With optB88-vdW, we obtain for a neutral Sr vacancy defect in Sr2LaSbO6 (space group P2_1/c) (periodic cell with 40 atoms) a net spin moment of the cell of 2 μB and a largest spin moment on one atom of 0.225 μB.

With PET-OMat-S (machine-learned potential), we obtain for Fe3Ni7 (space group C2/m) a volume of 11.1 Å³/atom.

Calculations on Ti5IrGa2(100) surface (space group I4/mmm) (4.5 Å thick film) with DFT-PBEsol yield a density of states within about 0.2 eV of the Fermi level of 1.490 states/eV per atom.

With DFT (LDA), we obtain for Au6Si (space group P4/mmm) a density of states within about 0.4 eV of the Fermi level of 0.316 states/eV per atom.

With AM05, we obtain for Mg substituting for Si in Co3Si (space group P63/mmc) (1 in 6) (remark: doubtful: the cells may be in different spin or electronic states, so their differences needn't come from the stated change) a density of states within about 0.4 eV of the Fermi level of 1.346 states/eV per atom.

With r²SCAN+rVV10, we obtain for Zn substituting for In in InNbO4 (space group P2/c) (1 in 4) a net spin moment of the cell of 1 μB and a largest spin moment on one atom of 0.132 μB.

With PET-OMat-S (machine-learned potential), we obtain for Au2Cu3 (space group I4/mmm) a lowest optical phonon at the zone centre (negative if imaginary) of 76.93 cm⁻¹.

Calculations on Mg on the Cu site in KCuH2 (space group I-42d) (1 of 8 replaced) with DFT-PBEsol yield a substitution energy of 1.30 eV.

With DFT (LDA), we obtain for a neutral Ag antisite on the Ga site in Ag2InGaTe4 (space group I-42m) (relative to the pure elements, supercell of 32 atoms) (remark: doubtful: it includes the strain energy of another functional's geometry) a defect formation energy of 1.40 eV.

With PET-OMat-S (machine-learned potential), we obtain for TiTa2NbC4 (space group I-4m2) an energy of formation of -0.71 eV/atom.

Calculations on B on the Ge site in GeTe2 (space group I-42d) (1 of 16 replaced) with DFT-PBEsol yield a mean distance from the doped site to its 4 nearest neighbours of 2.265 Å.

With DFT-HSE06, we obtain for a neutral Sn vacancy in a sheet of PdSnSe4 (36-atom cell, from the pure elements) a defect formation energy of 3.84 eV.

Calculations on a neutral S vacancy (4-fold site) in Hf4AuS8 (space group I-4m2) (26-atom cell) with DFT-PBEsol yield a density of states within about 0.4 eV of the Fermi level of 0.314 states/eV per atom.

Calculations on a neutral Si vacancy defect in Cu5Si (space group P-62m) (Si-rich case, periodic cell with 36 atoms) with DFT-HSE06 (remark: doubtful: it includes the strain energy of another functional's geometry) yield a defect formation energy of 1.21 eV.

With PET-OMat-S (machine-learned potential), we obtain for Ag2Hg4InGaSe8 (space group Pm) a transverse speed of sound in a polycrystal of 1.487 km/s and an elastic Debye temperature of 161.9 K.

With DFT-r2SCAN, we obtain for Ta on the W site in TiW2NbSe8 (space group P-6m2) (1 of 8 replaced) (remark: doubtful: it includes the strain energy of another functional's geometry) a substitution energy of -0.98 eV.

Calculations on a neutral Cd vacancy defect (site 5 of 5) in Cd5ZnS6 (space group Pm) (relative to the pure elements, supercell of 24 atoms) with DFT-r2SCAN yield a defect formation energy of 4.42 eV.

Calculations on HfTaN2(10-10) surface (space group P-3m1) (10.3 Å thick film) with r²SCAN+SOC yield a surface energy of 0.10 J/m2.

With DFT-PBEsol, we obtain for PdPtCuAl (space group Fmmm) an energy of formation of -0.66 eV/atom.

Calculations on a neutral Cl vacancy defect (1-fold site) in LiCl2 (space group P-1) (periodic cell with 24 atoms) with DFT-r2SCAN yield a calculated widest gap near the Fermi level of 2.935 eV and a calculated gap between filled and empty levels of 1.503 eV.

With r²SCAN-L, we obtain for Zr2TaC2 (space group C2/c) a density of states within about 0.4 eV of the Fermi level of 0.393 states/eV per atom.

Calculations on LaMn12 (space group I4/mmm) with MACE-MPA-0 (machine-learned potential) yield a bulk modulus of 128 GPa.

Calculations on Te on the Se site (site 4 of 4) in Ga3Se2S (space group P3m1) (1 of 12 replaced) with rVV10 yield a calculated widest gap near the Fermi level of 0.349 eV and a calculated gap between filled and empty levels of 0.349 eV.

Calculations on Sn on the Sb site in MgAuSb (space group I-4m2) (25% Sn-doped, under -2% (001) epitaxial strain) with MVS yield a density of states within about 0.4 eV of the Fermi level of 0.183 states/eV per atom.

With SOGGA, we obtain for FeNi14Si (space group P4/mmm) a density of states within about 0.4 eV of the Fermi level of 1.320 states/eV per atom, a spin polarisation near the Fermi level of -46.61 % and a largest spin moment on one atom of 2.755 μB.

With DFT-PBEsol, we obtain for Sn on the Cr site in MgCr3VS8 (space group R3m) (1 of 6 replaced) (remark: doubtful: the moment doesn't fit the electron count, so bands are partly filled on this k-mesh) a calculated gap between filled and empty levels of 0.000 eV.

Calculations on a neutral Cr vacancy defect in AuCr4GaS8 (space group F-43m) (periodic cell with 28 atoms) with TASK (remark: not the ground state) yield a net spin moment of the cell of 18 μB and a largest spin moment on one atom of 3.332 μB.

Calculations on K2CdGeSe4 (space group I-4) with DFT-r2SCAN yield a calculated smallest direct gap of 2.055 eV.

Calculations on Mo3N2(10-11) surface (space group R-3m) (9.8 Å thick film) with HSE12s yield a density of states within about 0.2 eV of the Fermi level of 0.445 states/eV per atom.

With DFT-PBEsol, we obtain for V3W (space group Fm-3m) a density of states within about 0.4 eV of the Fermi level of 1.333 states/eV per atom.

With DFT-r2SCAN, we obtain for Ba2Ca7(0001) surface (space group P-31m) (9.7 Å thick film) a density of states within about 0.2 eV of the Fermi level of 1.714 states/eV per atom.

Calculations on Nb6Mn3O11 (space group P-3m1) with DFT-HSE06 (remark: not the ground state) yield a calculated widest gap near the Fermi level of 1.160 eV, a calculated gap between filled and empty levels of 1.160 eV and a largest spin moment on one atom of 4.408 μB.